Compound	Space group	Theory	Remark	E_form [eV per atom]
ordered Mg0.5Zn0.5Te	Pmn21	HSE	-	-0.81
Ni7Cu3	C2/m	r2SCAN+rVV10	doubtful: it includes the strain energy of another functional's geometry	0.06
HfIn2	I41/amd	MS-B86bl	doubtful: it includes the strain energy of another functional's geometry	-0.20
RhSbS	P213	r²SCAN	-	-0.69